DFT results

| Compound | Symmetry | Theory | Result |
|---|---|---|---|
| CrCo2InC | P4/mmm, No. 123 | DFT (r2SCAN) | unscreened Drude plasma frequency ħω_p 3.55 eV; lowest of the three principal unscreened plasma energies 3.08 eV; lowest plasmon frequency 16.12 eV; αs (opaque sample) 51 %; daylight transmittance of a 10 nm film 30 %; spectral width of the indefinite-permittivity range 0.00 eV |
| DyPtF7 | P21/c, No. 14 | DFT (r2SCAN) | average Bader volume of Dy 12.6 Å^3; average Bader volume of Pt 12.1 Å^3; average Bader volume of F 13.8 Å^3 |
| Ti3Ru2Zn | P4/mmm, No. 123 | DFT (r2SCAN) | dip position in the reflection spectrum 480 nm; dip reflectance 51 % |
| Ce2Rh6P | Fm-3m, No. 225 | DFT (r2SCAN) | Rh–P nearest-neighbor distance 2.23 angstrom; Ce–Rh nearest-neighbor distance 2.98 angstrom |
| Tl8HfMo6O24 | C2/m, No. 12 | DFT (r2SCAN) | average Tl Bader charge 0.85 e; average Hf Bader charge 2.79 e; average Mo Bader charge 2.68 e; average O Bader charge -1.07 e |
| AuInGa2 | P21/m, No. 11 | DFT (r2SCAN) | average Au Bader charge -1.02 e; average In Bader charge 0.53 e; average Ga Bader charge 0.24 e |
| Ag3TeS3Br | R3m, No. 160 | r2SCAN+rVV10 | valence-band hole effective mass within the ab plane 2.6 m₀; mh* (∥ c) 1.1 m₀ |
| vanadium dioxide fluoride | P1, No. 1 | DFT (r2SCAN) | VB1–VB2 splitting 0.12 eV |
| V5CAs3 | P63/mcm | DFT (r2SCAN) | ρλ product along the least favorable axis 28.6 ×10⁻¹⁶ Ω m² |
| Rb2CmNb2O7 | Cmcm, No. 63 | DFT (r2SCAN) | absolute value of eQV_zz/h at the niobium nucleus 25.1 MHz; maximum niobium nuclear quadrupole resonance (NQR) frequency 4.13 MHz |
| Au8Ga3 | Cmmm, No. 65 | DFT (r2SCAN) | n(Au 5d) per atom summed over filled states 9.7; barycentre of the filled part of the Au 5d band referenced to the Fermi energy -4.68 eV; n(Ga 4s) per atom summed over filled states 1.4; barycentre of the filled part of the Ga 4s band referenced to the Fermi energy -7.13 eV; n(Ga 4p) per atom summed over filled states 2.4; barycentre of the filled part of the Ga 4p band referenced to the Fermi energy -4.28 eV |
| Sr2Au3Zn4Bi | P-4m2 | DFT (r2SCAN) | DOS at the Fermi level (SOC included) 0.43 per eV per atom |
| C10H24CoN2O16S2 | P-1, No. 2 | r2SCAN+U+rVV10 | me* at 17° from a 4.0 m₀; effective electron mass at 18° to the ab-plane normal 5.3 m₀; electron effective mass at 16° from the normal to the ac plane 11 m₀ |
| Hf3Ni2PtZn3 | P-62m, No. 189 | DFT (r2SCAN) | Im ε_inter at ħω = 3 eV 14; Im ε_inter at ħω = 5 eV 7.6 |
| BaSr(CN2)I2 | Cm | r2SCAN+rVV10 shifted to the HSE06 gap | refractive index nb at 589 nm 1.88; n(589 nm) at 20° from c 1.91; refractive index at 589 nm in a direction 14° from the a axis 2.13 |
| In8Ga | I4/mmm, No. 139 | DFT (r2SCAN) | In 5s partial density of states at the Fermi level per eV per In atom 0.13; In 5p partial density of states at the Fermi level per eV per In atom 0.24; Ga 4s partial density of states at the Fermi level per eV per Ga atom 0.11; Ga 4p partial density of states at the Fermi level per eV per Ga atom 0.28 |
| Ca2MnV2O8·2H2O | P-1, No. 2 | r2SCAN+U | effective electron mass at 13° to the [1−10] direction 3.4 m₀; effective electron mass at 17° to the [110] direction 5.3 m₀; effective electron mass at 12° to the ab-plane normal 11 m₀ |
| Tl3ScSb2Te6 | C2/m, No. 12 | r2SCAN+rVV10 | formation enthalpy -0.52 eV per atom |
| Sr3Ru2O9 | P-1 | DFT (r2SCAN) | G 26.1 GPa; modulus of elasticity in tension 66.4 GPa; Poisson's ratio 0.27; density 5.19 g/cm3; bulk modulus under hydrostatic loading 32.8 GPa; Ranganathan–Ostoja-Starzewski anisotropy index 3.0 |
| Sc3Co2NiSn3 | P-62m | DFT (r2SCAN) | Im ε_inter at ħω = 0.5 eV 12; Im ε_inter at ħω = 0.75 eV 15; Im ε_inter at ħω = 1 eV 25; Im ε_inter at ħω = 1.25 eV 28; Im ε_inter at ħω = 1.5 eV 25; Im ε_inter at ħω = 2 eV 27 |
| K2Cu2ThTe4 | C2/m | r2SCAN+rVV10 | electron band mass 0.59 m₀ |
| SrBi2ZrO6 | R3, No. 146 | r2SCAN shifted to the HSE06 gap with spin–orbit coupling | absorption threshold for vertical transitions at α = 1 μm⁻¹ 3.58 eV; calculated absorption edge offset above Eg 0.03 eV; absorption threshold for vertical transitions at α = 10 μm⁻¹ 3.66 eV; direct contribution to the absorption coefficient at 589 nm 0.00 per μm; limiting efficiency of a 0.5-micrometre-thick solar cell based on the direct absorption spectrum 0.9 % |
| Zr2Pd4GaAl | P-3m1, No. 164 | DFT (r2SCAN) | Pd–Al nearest-neighbor distance 2.58 angstrom; Pd–Ga nearest-neighbor distance 2.59 angstrom; Zr–Pd nearest-neighbor distance 2.84 angstrom |
| RbTlPdBr4 | Pmmm, No. 47 | r2SCAN+rVV10 | electron mass parallel to the b-axis 0.56 m₀; effective electron mass in the c direction 0.60 m₀; effective mass of electrons along the crystallographic a axis 5.5 m₀ |
| Sc2SnTe | I41/amd, No. 141 | r2SCAN+rVV10 | unscreened Drude plasma frequency ħω_p 2.34 eV; lowest plasmon frequency 15.65 eV; αs (opaque sample) 53 %; daylight transmittance of a 10 nm film 31 %; spectral width of the indefinite-permittivity range 0.00 eV; mean ε2 over 800–2500 nm (interband only, no Drude term) 20 |
| Ca2Ir2InAl3 | Cm, No. 8 | DFT (r2SCAN) | G 38.4 GPa; modulus of elasticity in tension 95.9 GPa; Poisson's ratio 0.25; density 6.66 g/cm3; bulk modulus under hydrostatic loading 60.6 GPa; Ranganathan–Ostoja-Starzewski anisotropy index 0.82 |
| Na2Bi4O7 | C2/c, No. 15 | DFT (r2SCAN) | n(Bi 6s) per atom summed over filled states 1.6; centre of gravity of the occupied Bi 6s states with respect to the top of the valence band -8.14 eV; n(Bi 6p) per atom summed over filled states 1.6; centre of gravity of the occupied Bi 6p states with respect to the top of the valence band -2.78 eV; n(O 2p) per atom summed over filled states 5.0; centre of gravity of the occupied O 2p states with respect to the top of the valence band -1.87 eV |
| CoSnAs | P21/c, No. 14 | DFT (r2SCAN) | calculated SOC-corrected band gap 0.00 eV |
| KBiHgBr6 | P312, No. 149 | r2SCAN+rVV10 | average volume per atom 35.3 Å3/atom |
| Fr2KCu2Cl6 | C2/m | r2SCAN+rVV10 | Cu–Cl nearest-neighbor distance 2.18 angstrom; K–Cl nearest-neighbor distance 3.00 angstrom; Fr–Cl nearest-neighbor distance 3.54 angstrom |
| HfZr2B6 | P6/mmm | DFT (r2SCAN) | Im ε_inter at ħω = 0.5 eV 18; Im ε_inter at ħω = 0.75 eV 24; Im ε_inter at ħω = 1 eV 27; Im ε_inter at ħω = 1.25 eV 27; Im ε_inter at ħω = 1.5 eV 27; Im ε_inter at ħω = 2 eV 21 |
| Cu2ZnSbS4 | I-42m, No. 121 | DFT (r2SCAN) | EFG Vzz (S) 9.44 ×10²¹ V/m²; EFG asymmetry parameter η at the S site 0.32; absolute value of eQV_zz/h at the sulfur nucleus 15.8 MHz; maximum sulfur nuclear quadrupole resonance (NQR) frequency 8.05 MHz |